DFT results

The Si_N–Ti_Si pair in beta-Si3N4 (charge +3, spin 1, on the N site with 3 Si at a mean 1.74 Å, about Cs symmetry, nucleus: Si with 3 N at 1.70 to 1.75 Å, 2.71 Å from the atom with the most spin, mean of 2 alike) was studied in DD-PBE0 on HSE06 geometries (remark: the isotropic part lacks core polarization), where its ²⁹Si isotropic hyperfine coupling constant equals -9.19 MHz and its b(²⁹Si) (A∥ = a + 2b) equals -2.46 MHz.
Within PBEsol on HSE06 geometries, the Au_Si–Sn_Si pair in Si (charge 0, spin 1/2, about Cs symmetry, nucleus: Si with 3 Si at 2.32 to 2.36 Å and 1 Au at 2.36 Å, 4.13 Å from the atom with the most spin) (remark: rough, as it's sensitive to the k-mesh; the isotropic part lacks core polarization) is found to have a ²⁹Si isotropic hyperfine coupling constant of 12.7 MHz and a b(²⁹Si) (A∥ = a + 2b) of 1.22 MHz.
Within PBEsol on HSE06 geometries, substitutional S on the C site paired with substitutional vanadium on the Si site in 4H-SiC (4H polytype, charge 0, spin 3/2, on the quasi-cubic site of C and the quasi-cubic site of Si, about Cs symmetry, nucleus: Si with 4 C at 1.83 to 1.93 Å, 2.68 Å from the atom with the most spin) (remark: the isotropic part lacks core polarization) is found to have a ²⁹Si isotropic hyperfine coupling constant of -10.9 MHz and a b(²⁹Si) (A∥ = a + 2b) of -0.60 MHz.
The Al_Si–La_Hf pair in HfSiO4 in I41/amd, #141 (charge -1, spin 1/2, about C1 symmetry, nucleus: Si with 4 O at 1.62 to 1.64 Å, 2.95 Å from the atom with the most spin) was studied in HSE06 (remark: the isotropic part lacks core polarization), where its ²⁹Si isotropic hyperfine coupling constant equals 6.25 MHz and its b(²⁹Si) (A∥ = a + 2b) equals -0.48 MHz.
Substitutional vanadium on the Si site in sinoite (Si2N2O) (charge 0, spin 1/2, about C1 symmetry, nucleus: Si with 1 O at 1.62 Å and 3 N at 1.71 to 1.73 Å, 2.97 Å from the atom with the most spin) was studied in PBEsol on HSE06 geometries (remark: the isotropic part lacks core polarization), where its ²⁹Si isotropic hyperfine coupling constant equals -21.3 MHz and its b(²⁹Si) (A∥ = a + 2b) equals -1.35 MHz.
Within HSE06, Si on Ga's site next to Ti on Ga's site in beta-Ga2O3 in C2/m (charge +1, spin 1/2, on the Ga site with 4 O at a mean 1.84 Å and the Ga site with 6 O at a mean 2.00 Å, about Cs symmetry, nucleus: Si with 4 O at 1.64 to 1.65 Å, part of the defect, 3.31 Å from the atom with the most spin) (remark: the isotropic part lacks core polarization) is found to have a ²⁹Si isotropic hyperfine coupling constant of -0.38 MHz and a b(²⁹Si) (A∥ = a + 2b) of -0.40 MHz.
Ga on Si's site next to a vacancy of Si in zinc-blende SiGe in F-43m (an ordered alloy, charge 0, spin 1/2, about C1 symmetry, nucleus: Si with 4 Ge at 2.39 to 2.43 Å, 5.95 Å from the atom with the most spin) was studied in DD-PBE0 on HSE06 geometries (remark: the isotropic part lacks core polarization), where its ²⁹Si isotropic hyperfine coupling constant equals -22.3 MHz and its b(²⁹Si) (A∥ = a + 2b) equals -5.12 MHz.
Within HSE06, the Zr_Si–Cu_i pair in alpha-quartz SiO2 (charge +2, spin 1/2, about C1 symmetry, nucleus: Si with 4 O at 1.59 to 1.66 Å, 2.82 Å from the atom with the most spin) (remark: the isotropic part lacks core polarization) is found to have a ²⁹Si isotropic hyperfine coupling constant of 2.66 MHz and a b(²⁹Si) (A∥ = a + 2b) of -0.49 MHz.